Simulation summary

| crystal | symmetry | case | functional | result |
|---|---|---|---|---|
| Rb2Ba2Te3 | #199 | - | HSE06 | computed Eg^dir 2.93 eV |
| K3Bi2V3O12 | C2/c | (130) surface | r²SCAN | surface energy per unit area 0.47 J m-2 |